Compound  Symmetry  Functional  Result
cupric sulfate  P2$_1$/m, no. 11  r²SCAN+rVV10  single-crystal elastic constant C44 13.3 GPa; single-crystal elastic constant C55 11.7 GPa; single-crystal elastic constant C66 31.7 GPa; single-crystal elastic constant C15 2.9 GPa; single-crystal elastic constant C25 -1.4 GPa; single-crystal elastic constant C35 3.4 GPa
Fe3N  C2221  r2SCAN meta-GGA  single-crystal elastic constant C44 72.8 GPa; single-crystal elastic constant C55 100 GPa; single-crystal elastic constant C66 47.1 GPa
Ca$_8$Ga$_2$Al  C2/m, no. 12  r2SCAN meta-GGA  ρ × λ (worst axis) 151 ×10⁻¹⁶ Ω m²; spin polarisation of the current 53 %
ordered Mg$_{0.5}$Zn$_{0.5}$WN$_2$  P$\bar{3}$m1, no. 164  r²SCAN shifted to the HSE06 gap  calculated offset of the absorption onset above the band gap 1.40 eV; photon energy at which the direct absorption coefficient reaches 10 μm⁻¹ 2.88 eV; α at 589 nm (direct transitions only) 0.00 per μm; ideal solar cell efficiency η (thickness L = 0.5 μm, direct absorption) 3.7 %
Cs$_2$NiCl$_6$  Fm$\bar{3}$m, no. 225  r²SCAN+U+rVV10  formation energy -1.36 eV per atom
Cr$_2$AsN  Pmmn, no. 59  r2SCAN meta-GGA  single-crystal elastic constant C11 236 GPa; single-crystal elastic constant C12 104 GPa; single-crystal elastic constant C13 81.2 GPa; single-crystal elastic constant C22 307 GPa; single-crystal elastic constant C23 106 GPa; single-crystal elastic constant C33 258 GPa
CsLiUP$_2$S$_8$  R$\bar{3}$c, no. 167  HSE06 hybrid DFT  calculated band-gap energy 2.72 eV
cesium potassium zinc fluoride Cs4KZn3F12  Im-3m, no. 229  r2SCAN meta-GGA  electric field gradient V$_{zz}$ at Cs 7.76 ×10²¹ V/m²; electric field gradient asymmetry η at the cesium nucleus 0.00; abs(C$_Q$) for Cs 0.643 MHz; highest Cs NQR frequency 0.138 MHz; electric field gradient V$_{zz}$ at K 0.00 ×10²¹ V/m²; electric field gradient V$_{zz}$ at Zn -5.19 ×10²¹ V/m²
Sc$_3$Rh$_4$In  R$\bar{3}$m, no. 166  r2SCAN meta-GGA  intraband plasma frequency 2.18 eV; Fermi-surface rms average of v$_F$ 3.94 ×10⁵ m/s; ρλ 43.9 ×10⁻¹⁶ Ω m²; minimum plasma frequency 2.14 eV; maximum Drude plasma frequency 2.26 eV; ρ × λ (best axis) 42.3 ×10⁻¹⁶ Ω m²
ZrMoN  P4/nmm, no. 129  r2SCAN meta-GGA  electric field gradient V$_{zz}$ at Zr 0.57 ×10²¹ V/m²; electric field gradient asymmetry η at the zirconium nucleus 0.00; abs(C$_Q$) for Zr 2.40 MHz; highest Zr NQR frequency 0.721 MHz; electric field gradient V$_{zz}$ at Mo 1.11 ×10²¹ V/m²; electric field gradient asymmetry η at the molybdenum nucleus 0.00
Sr$_2$Ag$_5$Zn$_{12}$  R$\bar{3}$m, no. 166  r2SCAN meta-GGA  ρ × λ (worst axis) 16.7 ×10⁻¹⁶ Ω m²
U3NpOs2  Cm  r2SCAN meta-GGA  net magnetic moment μ 0.00 μ_B/atom
C$_{17}$H$_{15}$ClCuN$_2$O$_2$  P$\bar{1}$, no. 2  r²SCAN+rVV10 shifted to the HSE06 gap  static refractive index n(0) 1.85; high-frequency dielectric constant 3.42; n(589 nm) 1.92; long-wavelength birefringence 0.482; 589 nm birefringence 0.555; Abbe coefficient 16
Cs3KCd2Br8  P-3m1  r²SCAN+rVV10  electron effective mass for density of states calculations 0.41 m0; effective density of states in the conduction band at 300 K 6.5e+18 cm^-3; spacing of the two lowest CBs 0.80 eV; hole eff. mass 3.3 m0; m*$_{DOS}$,h 4.8 m0; 300 K effective density of valence-band states N$_V$ 2.7e+20 cm^-3
Ba$_3$CrO$_5$  I4/mcm, no. 140  r²SCAN+U  mean Bader charge on barium atoms 1.55 e; mean Bader charge on chromium atoms 1.90 e; mean Bader charge on oxygen atoms -1.31 e
CoSnF$_4$  C2, no. 5  r²SCAN+U  electron effective mass 1.70 m0
copper uranium sulfide Cu2US4  Imma, no. 74  r2SCAN meta-GGA  formation energy -0.86 eV per atom
Cs$_2$Ag$_2$SnTe$_4$  Fmm2, no. 42  r²SCAN+rVV10  minimum tin–tellurium bond distance d$_{min}$ 2.78 Å; minimum silver–tellurium bond distance d$_{min}$ 2.79 Å; minimum cesium–silver bond distance d$_{min}$ 3.78 Å
Ca$_2$MgIn$_8$  P4/mmm, no. 123  r2SCAN meta-GGA  volume per atom 26.1 Å³/atom
SmRh$_3$  P6$_3$/mmc, no. 194  r2SCAN meta-GGA  d$_{NN}$(Rh–Rh) 2.62 Å; minimum samarium–rhodium bond distance d$_{min}$ 3.02 Å
Zr4Os2C  Fd-3m  r2SCAN meta-GGA  electronic density of states N(E$_F$) with SO coupling 0.54 per eV per atom; cohesive energy with SOC 7.09 eV per atom
Ni$_4$AuS$_8$  F$\bar{4}$3m, no. 216  r2SCAN meta-GGA  volume per atom 17.2 Å³/atom
Rb3SnCl6  P21/c  r²SCAN+rVV10  mean Bader charge on rubidium atoms 0.87 e; mean Bader charge on tin atoms 1.71 e; mean Bader charge on chlorine atoms -0.72 e
MgAgAuGa  F-43m  r2SCAN meta-GGA  single-crystal elastic constant C11 103 GPa; single-crystal elastic constant C12 91.3 GPa; single-crystal elastic constant C44 47.5 GPa
LaMgGeF  P4/nmm, no. 129  HSE06 hybrid DFT  calculated band-gap energy 0.41 eV
ordered La$_3$IrTe$_{1.5}$Se$_{0.5}$  C2/m, no. 12  r²SCAN+rVV10  mean Bader charge on lanthanum atoms 1.54 e; mean Bader charge on iridium atoms -1.99 e; mean Bader charge on tellurium atoms -1.29 e; mean Bader charge on selenium atoms -1.39 e
ferrous aluminate  I4$_1$/amd, no. 141  r²SCAN+U  mean Bader charge on iron atoms 1.43 e; mean Bader charge on aluminum atoms 2.58 e; mean Bader charge on oxygen atoms -1.65 e
Mg$_3$In$_2$Sn$_3$  C2, no. 5  r2SCAN meta-GGA  perceptual lightness L* 92; redness (a*) 0.00; CIE b* 0.00; C*$_{ab}$ 1
C$_{11}$H$_{11}$NOS$_2$  P$\bar{1}$, no. 2  r²SCAN+rVV10  single-crystal elastic constant C24 -1.6 GPa; single-crystal elastic constant C25 -1.2 GPa; single-crystal elastic constant C26 -1.4 GPa; single-crystal elastic constant C34 -2.6 GPa; single-crystal elastic constant C35 -1.3 GPa; single-crystal elastic constant C36 0.9 GPa
Mn$_3$Ta$_2$S$_8$  Pbam, no. 55  r2SCAN meta-GGA  magnitude of the Ta spin magnetic moment with spin-orbit coupling 0.21 μ_B; total spin moment (SOC included) 9.00 μB per formula unit
YCu$_5$S$_4$  Immm, no. 71  r2SCAN meta-GGA  electric field gradient V$_{zz}$ at Y -1.81 ×10²¹ V/m²; electric field gradient asymmetry η at the yttrium nucleus 0.16
SnMo$_6$Se$_8$ Chevrel phase  -  r2SCAN meta-GGA  Sn 5s partial density of states at the Fermi level per eV per Sn atom 0.019; Sn 5p partial density of states at the Fermi level per eV per Sn atom 0.20; Mo 4d partial density of states at the Fermi level per eV per Mo atom 0.69; Se 4p partial density of states at the Fermi level per eV per Se atom 0.26